Calculated properties

MgHg2ZnTe4 (space group R3m) by PBEsol → energy of formation -0.36 eV/atom
CsCdTlCl6 (space group P312) by r²SCAN → energy of formation -1.40 eV/atom
K4CdBi2 (space group R-3m) by r²SCAN → energy of formation -0.49 eV/atom
Cs2SeF4Cl2 (space group I4/m) by AM05 (remark: doubtful) → energy of formation -1.90 eV/atom
NbWSe2Te2 (space group P3m1) by LDA (remark: doubtful: it includes the strain energy of another functional's geometry) → energy of formation -0.45 eV/atom
TaW3 (space group P4/nmm) by LDA → energy of formation -0.11 eV/atom
In7Al (space group Fm-3m) by LAK → energy of formation 0.11 eV/atom
ZnIn2SiN4 (space group I-42m) by r²SCAN → energy of formation -0.47 eV/atom
PbMoF6 (space group R-3) by PBEsol → energy of formation -2.38 eV/atom
Ru5Ga (space group Cmmm) by N12 → energy of formation 0.01 eV/atom
Lu2SbTe (space group P4/mmm) by HSE06 (remark: doubtful: it includes the strain energy of another functional's geometry) → energy of formation -1.28 eV/atom
SnSi3 (space group Pmmn) by MS-B86bl → energy of formation 0.12 eV/atom
SrSb2SnO6 (space group R3) by MACE-MPA-0 (machine-learned potential) → energy of formation -1.83 eV/atom
TaCu3 (space group P4/mmm) by PBEsol → energy of formation 0.35 eV/atom
Na3LiH4S4 (space group P1) by LDA (remark: doubtful: it includes the strain energy of another functional's geometry) → energy of formation -0.78 eV/atom
BaCd2Pb3S6 (space group C2/m) by PBEsol → energy of formation -0.79 eV/atom
As3P (space group P-1) by r2SCAN-L (remark: doubtful: it includes the strain energy of another functional's geometry) → energy of formation 0.03 eV/atom
Ba2Y2Ag2S2TeSe3 (space group Cm) by PET-OMAD-S (machine-learned potential) → energy of formation -1.57 eV/atom
Ti6Ni4InGa (space group I4/mmm) by SOGGA11 → energy of formation -0.33 eV/atom
CaAu2Te2 (space group P-3m1) by optB88-vdW (remark: doubtful: it includes the strain energy of another functional's geometry) → energy of formation -0.51 eV/atom
AgIn5 (space group P-62m) by r²SCAN → energy of formation 0.06 eV/atom
Rh2CuAl (space group Fm-3m) by PET-OMat-S (machine-learned potential) → energy of formation -0.53 eV/atom
HfZrMoRh (space group P4mm) by SevenNet-0 (machine-learned potential) → energy of formation -0.62 eV/atom
TiRuRhMg (space group F-43m) by PBEsol → energy of formation -0.51 eV/atom